We ran r2SCAN+D3(BJ) on MgGa2Se4 (I-42m) (remark: doubtful: it includes the strain energy of another functional's geometry) and found that its heat of formation is -0.92 eV/atom. When Y3PdAg2 (P4/mmm) is calculated with HSE06 (remark: doubtful: it includes the strain energy of another functional's geometry), the heat of formation is -0.56 eV/atom. When half-Heusler ZrCoSb (F-43m) is calculated with RPA@r2SCAN, the heat of formation is -0.79 eV/atom. When YCu2Al3 (P6/mmm) is calculated with r2SCAN, the heat of formation is -0.49 eV/atom. We ran PET-OMAD-S (machine-learned potential) on ZrCu2Zn (Fm-3m) and found that its heat of formation is -0.24 eV/atom. When Cu3SbS4 (P-43m) is calculated with HSE06, the heat of formation is -0.30 eV/atom. Experimentally, Cu3SbS4 (I-42m) has a formation enthalpy of -200 kJ/mol (298 K, EMF). When AlInGa2P3As (Cm) is calculated with PBEsol, the heat of formation is -0.37 eV/atom. When LaTiNi2Ge2 (P-3m1) is calculated with r2SCAN, the heat of formation is -0.79 eV/atom. When Y2S2Se (Immm) is calculated with optB86b-vdW (remark: doubtful: it includes the strain energy of another functional's geometry), the heat of formation is -2.17 eV/atom. We ran PET-OMAD-S (machine-learned potential) on Y3Ag3ZrTe8 (R-3m) and found that its heat of formation is -0.82 eV/atom. When RbCdInI6 (P312) is calculated with SevenNet-l3i5 (machine-learned potential), the heat of formation is -0.89 eV/atom. When Zr4TiNb3Ge4 (I-42m) is calculated with MS-B86bl, the heat of formation is -0.77 eV/atom. When CdSiTeO6 (P312) is calculated with SevenNet-l3i5 (machine-learned potential), the heat of formation is -1.59 eV/atom. We ran SG4 on Sc2Zn3Al (Cm) and found that its heat of formation is -0.40 eV/atom. We ran PBEsol on ZrCuGa2 (P4/nmm) and found that its heat of formation is -0.40 eV/atom. We ran PET-MAD-S 1.6 (machine-learned potential) on ZnPt5 (C2/m) and found that its heat of formation is -0.22 eV/atom.